{"compound": "(110) cubic CdF2 surface", "system": "9.4 Å film", "method": "DFT (PBE)", "ionization potential (IP) [eV]": 7.0, "experiment": "CdF2 (Fm-3m): ionisation energy 11.7 eV (photoemission threshold, Ar-sputtered and annealed surface, UPS)"}
{"compound": "PbSnTe2", "space_group": "P4/mmm", "system": "selenium dopant on a tellurium site (next to 2 Pb and 4 Sn), 1 in 16", "method": "PET-MAD-S 1.6 (machine-learned potential)", "ΔE_sub [eV]": -0.1}
{"compound": "Cu3AgO2", "space_group": "R-3m", "method": "optB88-vdW", "volume [Å3/atom]": 15}
{"compound": "Sr2HfRuO6", "space_group": "I4/m", "method": "HSE06 hybrid DFT", "magnetic moment per atom [μ_B/atom]": 0.2}
{"compound": "BiSbSeTe2", "space_group": "Cm", "system": "chlorine dopant on a selenium site (3-fold site), 1 in 6", "method": "r²SCAN+D3(BJ)", "calculated widest DOS gap near the Fermi level E_F [eV]": 0.272, "calculated HOMO-LUMO energy gap ΔE_HL [eV]": 0.000}
{"compound": "(11-20) BeCdHgSe3 surface", "space_group": "P3m1", "system": "4.1 Å film", "method": "r2SCAN meta-GGA", "surface energy per unit area [J m⁻²]": 0.2}
{"compound": "C", "space_group": "Fmmm", "system": "neutral lattice vacancy, 24-atom cell", "method": "DFT-LDA", "remark": "doubtful: the moment doesn't fit the electron count, so bands are partly filled on this k-mesh", "cell spin magnetic moment [μ_B]": 0.524, "largest single-site spin moment (m_max) [μ_B]": 0.099}
{"compound": "ordered Mo0.5W0.5Se2", "system": "2D slab", "method": "DFT-LDA", "conduction band minimum below the vacuum level [eV]": 3.9}
{"compound": "Si11PC4", "space_group": "Imm2", "method": "DFT (PBE)", "N(E) within ~0.4 eV of E_F [states/eV per atom]": 0.152}
{"compound": "Bi3SbTe6", "system": "2D slab", "method": "DFT-LDA", "ionization potential (IP) [eV]": 5.4}
{"compound": "TaSn3Se8", "system": "antimony dopant on a tin site (site 1 of 2) in a sheet, 1 in 6", "method": "r2SCAN meta-GGA", "N(E) within ~0.4 eV of E_F [states/eV per atom]": 0.163}
{"compound": "(0001) β-Sn3N4 surface", "system": "8.7 Å film", "method": "PET-OMAD-S+D3(BJ) (machine-learned potential)", "surface energy per unit area [J m⁻²]": 1.9}